Simulation summary

Q: What does rev-vdW-DF2//r2SCAN+rVV10 give for the reaction Ru(acac)2(CO)2 → Ru(acac)2(CO)* + CO* (Ru(acac)2(CO)2 = bis(acetylacetonato)dicarbonylruthenium) at a full inhibitor layer of bis(dimethylamino)dimethylsilane (bound by SiMe2(NMe2)2 → SiC6H17N2* + ½ H2; 1.9 per nm²), less one molecule per cell, on bare Ru(0001) (1.57 nm² cell) (remark: not checked against measurements)?
A: The transition-state level, with the zero of energy at the separated reactants is -1.93 eV, the barrier height measured from the adsorbed state is 0.11 eV, the ΔETS, inhibited minus uninhibited surface, each at its best site is 1.06 eV and the final-state energy with products adsorbed, relative to reactants at infinite separation is -2.52 eV.

Q: What does transition-state theory on HSE06-D3(BJ)//r2SCAN+rVV10 give for the reaction O-[C3H9Si]* + NiCp2 → O-Ni(C5H5)* + [C3H9Si]C5H5 (NiCp2 = bis(cyclopentadienyl)nickel) at a full inhibitor layer of (dimethylamino)trimethylsilane (bound by SiMe3(NMe2) + H* → SiC3H9* + C2H7N; 2.8 per nm²) on a-SiO2 slab with 4.1 surface OH per nm² (lateral cell area 1.45 nm², under 10 Pa of gas) (remark: not checked against measurements; its electronic state is in doubt; one patch of a glass that a learned potential made; the slab has a lower form; with estimated vibrations)?
A: The log10 of net reaction events per site per second at 150 °C, disregarding competing reactions is -33.9, the log10 of net reaction events per site per second at 250 °C, disregarding competing reactions is -27.4 and the log10 of net reaction events per site per second at 350 °C, disregarding competing reactions is -23.0.

Q: What does optB88-vdW//r2SCAN+rVV10 give for the reaction O-[C2H6ClSi]* + Hf(NMe2)4 → O-Hf(NMe2)3* + [C2H6ClSi]NMe2 (Hf(NMe2)4 = tetrakis(dimethylamido)hafnium) at a full inhibitor layer of dichlorodimethylsilane (bound by SiMe2Cl2 + H* → SiC2H6Cl* + HCl; 3.3 per nm²), less one molecule per cell, on amorphous HfO2 with 6.7 OH per nm² (1.19 nm² cell) (remark: not checked against measurements; an unconfirmed saddle; one patch of a glass that a learned potential made)?
A: The transition-state level, with the zero of energy at the separated reactants is 0.71 eV and the barrier height measured from the adsorbed state is 1.70 eV.

Task: estimate the transition-state theory on r2SCAN+rVV10 result for the reaction MoO2(acac)2 → C10H13MoO6* + H* (by C-H scission; MoO2(acac)2 = bis(acetylacetonato)dioxomolybdenum) at a full inhibitor layer of bis(dimethylamino)dimethylsilane (bound by SiMe2(NMe2)2 → SiC4H12N* + C2H6N*; 1.3 per nm²), less one molecule per cell, on pristine W(110) (lateral cell area 1.48 nm², under 10 Pa of gas) (remark: not checked against measurements; assumes that the H is carried off; with estimated vibrations).
Answer: log10 of net reaction events per site per second at 150 °C, disregarding competing reactions 4.2, log10 of net reaction events per site per second at 250 °C, disregarding competing reactions 4.1 and log10 of net reaction events per site per second at 350 °C, disregarding competing reactions 4.1

Task: estimate the transition-state theory on r2SCAN+rVV10 result for the reaction [C8H17O3P]H* + RuO4 → [C8H17O3P]ORuO2(OH)* at a full inhibitor layer of octylphosphonic acid (bound by OctPO3H2 → PC8H18O3* + ½ H2; 5.4 per nm²) on pristine Cu(111) (lateral cell area 1.48 nm², under 10 Pa of gas) (remark: not checked against measurements; with estimated vibrations).
Answer: Arrhenius activation energy Ea with the adsorbed state as initial state, T = 250 °C 1.02 eV, lg(A/s⁻¹) for the forward reaction of the adsorbed reactant, T = 250 °C 11.6, log10 of the rate constant from the adsorbed state in s⁻¹ at 250 °C 1.7, log10(k_−1/s⁻¹) for the reverse step at 250 °C -5.0 and log10 of the reactive sticking coefficient at 250 °C -10.0

Q: What does r2SCAN+rVV10 give for H2 adsorbed on β-Si3N4(0001) with 6.0 OH and 6.0 NH per nm², carrying the product of O-H* + Mo(MeCp)(CO)2(NO) → O-Mo(CO)2(NO)* + MeCpH (A = 1.50 nm² per cell) (remark: not checked against measurements; the precursor's own reaction is doubtful; the slab has a lower form)?
A: The E_ads of the molecule (negative = bound) is -0.26 eV.

Task: estimate the r2SCAN+rVV10 result for MoOCl4 adsorbed on Cl-passivated Si(100)-2×1 with each dimer atom bonded to one Cl (A = 1.18 nm² per cell).
Answer: closest Mo···Cl contact, Mo of the molecule to Cl of the surface 3.33 angstrom

Task: estimate the optB88-vdW//r2SCAN+rVV10 result for tris(methylcyclopentadienyl)yttrium adsorbed on a full inhibitor layer of aniline (bound by aniline → C6H6N* + ½ H2; 4.5 per nm²), less one molecule per cell, on TiN (100), bare (A = 1.78 nm² per cell) (remark: not checked against measurements).
Answer: E_ads of the molecule (negative = bound) -1.03 eV

Q: What does transition-state theory on r2SCAN+rVV10 give for the reaction MoF6 → MoF4* + F* + F* at a full inhibitor layer of pyridine (bound by pyridine → C5H4N* + ½ H2; 4.6 per nm²), less one molecule per cell, on bare Mo(110) (1.54 nm² cell, gas at 10 Pa) (remark: not checked against measurements; an unconfirmed saddle; the inhibitors move aside, over an unknown barrier; with estimated vibrations)?
A: The Arrhenius activation energy Ea with the adsorbed state as initial state, T = 400 °C is 0.01 eV, the lg(A/s⁻¹) for the forward reaction of the adsorbed reactant, T = 400 °C is 13.2, the log10 of the rate constant from the adsorbed state in s⁻¹ at 400 °C is 13.1, the log10(k_−1/s⁻¹) for the reverse step at 400 °C is 8.9 and the log10 of the gross forward rate per site in s⁻¹ at 400 °C, not corrected for the reverse reaction is 4.1.

Q: What does rev-vdW-DF2//r2SCAN+rVV10 give for the reaction MoCl5 → MoCl3* + Cl* + Cl* (in which further bonds part too) on hydroxyl-covered wurtzite ZnO(0001) (bridging OH coverage 5.6 nm⁻²) (A = 1.08 nm² per cell) (remark: r2SCAN+rVV10 missed its lab check on barriers; a lower path may exist; includes a rearrangement of the surface; other bonds change too; the polar slab has an unscreened field)?
A: The barrier height measured from the adsorbed state is 0.57 eV.